## dissociation of adsorbed MoO2I2 into adsorbed MoO2I and I on CO-precovered Mo(321) (7.2 CO per nm²), slab cell with a surface area of 1.11 nm²
r2SCAN+rVV10//rev-vdW-DF2 results
remark: the same calculation in rev-vdW-DF2 missed its lab check on clean surfaces' barriers; the saddle has no imaginary mode on a rigid slab; the surface itself rearranges; the layer rearranges into a higher form than its reference, and a lower one may exist; the top lies below the separated reactants or products
E_TS − E(gas-phase reactant): -5.06 eV
transition-state destabilisation relative to the clean surface, both energies referenced to the gas (positive = less stable): 2.58 eV

## reaction Ru(tmm)(CO)3* → Ru(CO)3* + tmm* on Ru(10-15) precovered with 8.9 O per nm², 1.69 nm² cell, tmm: trimethylenemethane
r2SCAN+rVV10//rev-vdW-DF2 results
remark: the same calculation in rev-vdW-DF2 missed its lab check on clean surfaces' barriers; the layer has a lower arrangement that the search missed; the layer rearranges into a higher form than its reference, and a lower one may exist; the search may have missed a lower arrangement of the layer
E_TS − E(gas-phase reactant): -2.22 eV

## the reaction Rh(acac)(cod)* → Rh(acac)* + cod* on Rh(111) precovered with 5.1 H per nm², 1.57 nm² cell, acac: acetylacetonate, cod: 1,5-cyclooctadiene
RPBE//rev-vdW-DF2 results
remark: any barrier to entering the layer is left out; only an estimate, as no saddle converged
E_TS − E(gas-phase reactant): 2.24 eV